Computed values

B2 YMg [Pm-3m], geometry optimized at the r²SCAN level
functional: DFT (r2SCAN)
⟨v_F⟩: 4.19 ×10⁵ m/s

clean (100) surface of silicon with p(2×2) ordering of buckled dimers, Ga atom (bonded to 3 C, and to Si of the surface) of intact adsorbed GaEt3, surface concentration Γ = 0.85 nm⁻²
functional: r2SCAN ΔSCF on r2SCAN+rVV10 geometries
remark: not checked against measurements; at best metastable, as a reacted form is lower
core-level Ga 2p3/2 binding-energy shift (relative to Ga bonded to 3 C in gaseous GaEt3): -2.32 eV
initial-state part of the Ga 2p3/2 shift (relative to Ga bonded to 3 C in gaseous GaEt3): -0.07 eV
final-state (screening) part of the Ga 2p3/2 shift (relative to Ga bonded to 3 C in gaseous GaEt3): -2.25 eV

α-cristobalite SiO2(101) surface with 4.9 NH2 groups per nm², butanethiol adsorbed, supercell area of 1.63 nm²
functional: transition-state theory on r2SCAN+rVV10
remark: not checked against measurements; the slab has a lower form; the surface is metastable, as it has a lower form
Arrhenius activation energy of molecular desorption at 250 °C: 0.54 eV
log10 of the desorption prefactor of the molecularly adsorbed species in s⁻¹ at 250 °C: 17.1
decadic logarithm of the molecular desorption rate constant in s⁻¹ at 150 °C: 10.6
decadic logarithm of the molecular desorption rate constant in s⁻¹ at 250 °C: 11.8
decadic logarithm of the molecular desorption rate constant in s⁻¹ at 350 °C: 12.7

gas-phase reaction PbI2 → PbI + I
functional: PBE0-D3(BJ)
remark: spin-orbit coupling is treated only roughly
bond dissociation energy at 298 K (as an enthalpy): 221.1 kJ mol⁻¹
ΔrS(298 K, 1 bar): 112 J/(mol K)

monoclinic HfO2, F–F complex (F_O–F_i), charge -1, spin 1/2, on the O site with 3 Hf at a mean 2.08 Å, about C1 symmetry, nucleus: F with 3 Hf at 2.19 to 2.65 Å, 1 F at 2.23 Å and 3 O at 2.35 to 2.47 Å, part of the defect, 2.65 Å from the atom with the most spin
functional: hybrid DFT (HSE06)
remark: in a test radical the isotropic part was over 25% off the all-electron value
¹⁹F isotropic hyperfine interaction A_iso: 26.7 MHz
anisotropic ¹⁹F hyperfine constant b (A∥ = a + 2b): 2.71 MHz

SiClN(CH3)2 on the mixed cobalt/silicon-terminated CoSi (100) surface
functional: rev-vdW-DF2
shortest N-Si distance (adsorbate N, surface Si): 1.97 Å
shortest Si-Co distance (adsorbate Si, surface Co): 2.16 Å
shortest adsorbate-surface Si-Si bond length: 2.47 Å
adsorbate C–N bond length: 1.48 Å
adsorbate N–Si bond length: 1.90 Å
adsorbate Si–Cl bond length: 2.10 Å

HfF4(100), reaction Hf* + 4 F* + 3 C2H6(g) → Hf vacancy + HfF(C2H5)3(g) + 3 HF(g) at a top Hf atom (originally bonded to 6 F), 1.52 nm² cell
functional: RPBE//r2SCAN+rVV10
remark: r2SCAN+rVV10 missed its lab check on which materials etch
overall reaction energy per removed atom: 8.28 eV

bare Mo(110), reaction [O]* + Mo(CO)6 → [O]Mo(CO)5* + CO at a full inhibitor layer of pivalic acid (bound by tBuCOOH → C5H9O* + O* + ½ H2; 2.6 per nm²), 1.54 nm² cell
functional: optB88-vdW//r2SCAN+rVV10
remark: not checked against measurements
reaction energy from the separated reactants to the adsorbed products: 0.84 eV
ΔE, separated reactants → separated products: 2.08 eV

the reaction Co(CH3N(CH3)CH2CHN(CH3)CH3)* → Co* + CH3N(CH3)CH2CHN(CH3)CH3* on Si-terminated CoSi2(111)
functional: rev-vdW-DF2
remark: this method missed its lab check
transition-state energy relative to the adsorbed reactant: 0.92 eV

isolated neutral La–W diatomic system, lowest electronic state located, positive if the negative end points away from W
functional: scalar-relativistic r2SCAN
μ(R = 0.4 Å): -1.74 D
μ(R = 0.45 Å): -3.16 D
μ(R = 0.5 Å): -3.73 D
μ(R = 0.6 Å): -1.45 D
μ(R = 0.7 Å): -4.88 D
μ(R = 0.8 Å): -4.87 D

surface reaction CH3C(ads) → CH3(ads) + C(ads) on Ru/Si-terminated, CsCl-structured RuSi(110)
functional: rev-vdW-DF2
remark: not checked against measurements
reaction energy for separately adsorbed reactants and products: 0.90 eV

Cu [Fm-3m], pair of substitutional Cl and F atoms on the Cu sublattice, 108-site supercell, 2.67 Å apart, on lattice sites 2.53 Å apart, sharing no host neighbours
functional: DFT (r2SCAN)
remark: this method missed its lab check on indium's pairs in Cu and Ag
E_b (positive if bound): 0.825 eV

amorphous RuO2 film on Ru(0001) bearing 3.8 OH/nm² (model of the native oxide on Ru), reaction O-[C4H12NSi]* + MoCl5 → O-MoCl4* + [C4H12NSi]Cl at a full inhibitor layer of bis(dimethylamino)dimethylsilane (bound by SiMe2(NMe2)2 + H* → SiC4H12N* + C2H7N; 1.9 per nm²), supercell area of 1.57 nm²
functional: optB88-vdW//r2SCAN+rVV10
remark: not checked against measurements; a structure isn't fully relaxed; from a constrained structure, not a true saddle; its electronic state is in doubt; one patch of a glass that a learned potential made; the true top may be higher
transition-state energy relative to the separated reactants: 1.64 eV

amorphous In-Ga-Zn oxide (In:Ga:Zn = 1:3:6), In atom (bonded to 6 O; to 5 O without the defect; 3.90 Å from the defect) at an O vacancy holding one H (charge +1; as H on metal; the missing O was bonded to 1 Ga and 3 Zn; nearest metals Zn at 1.7 Å, Zn at 1.9 Å, Zn at 2.2 Å, Ga at 2.9 Å and Zn at 2.9 Å)
functional: DFT (r2SCAN)
remark: such values missed their lab check, which had only other elements; a learned potential made the glass
¹¹⁵In quadrupolar coupling constant C_Q: 206 MHz
asymmetry parameter η of the electric field gradient tensor: 0.17

AlCl3* + CoCl2* → AlCl4* + CoCl* on CoAl(110) (Al/Co termination)
functional: rev-vdW-DF2
remark: this method puts whole depositions too far uphill; a bond is so stretched that an adsorbate may be little more than its pieces; the program warned about an electronic state
reaction energy for separately adsorbed reactants and products: -0.60 eV

clean Pt(111), reaction [C6H15O3Si]* + Hf(NMe2)4 → NMe2* + [C6H15O3Si]Hf(NMe2)3* (Hf(NMe2)4 = tetrakis(dimethylamido)hafnium) at a full inhibitor layer of trimethoxy(propyl)silane (bound by Si(nPr)(OMe)3 → SiC6H15O3* + ½ H2; 1.8 per nm²), supercell area of 1.67 nm²
functional: r2SCAN+rVV10
remark: not checked against measurements; an unconfirmed saddle
transition-state energy relative to the separated reactants: 0.12 eV
activation barrier relative to the adsorbed state: 1.08 eV